Computed values

Task: estimate the PBEsol ΔSCF on r2SCAN+rVV10 geometries result for a surface Hf atom (bonded to 4 F and 4 O; 2.3 Å below the adsorbate-free surface's top heavy atom) beside intact adsorbed BF3 on fluorinated monoclinic HfO2(-111), with 18.3 F per nm² (coverage 0.76 per nm²) (remark: its lab check passed, but had no case like this; the surface is metastable, as it has a lower form; a bond of the surface opens; less sure for a transition metal in a compound).
Answer: Hf 4f7/2 CLS relative to the substrate component 1.25 eV